Simulation summary

YScIn2N4 (space group P-1)
functional: SevenNet-l3i5 (machine-learned potential)
isotropic aggregate VS: 3.578 km/s
θD from elastic constants: 503.1 K